ZrB2 (space group P6/mmm), interstitial O (O_{i}) diffusion, along the fastest axis, parallel to the (001) plane, H2O and H2 partial pressures of 1 bar each, dilute-solution approximation, compound formation neglected / r2SCAN+rVV10 + harmonic transition-state theory on rescaled r2SCAN geometries and vibrations (remark: not checked against measurements) / log₁₀[Φ/(atoms m⁻¹ s⁻¹)] at 100 °C -42.0 / log₁₀[Φ/(atoms m⁻¹ s⁻¹)] at 400 °C -14.5 / log₁₀[Φ/(atoms m⁻¹ s⁻¹)] at 800 °C -1.4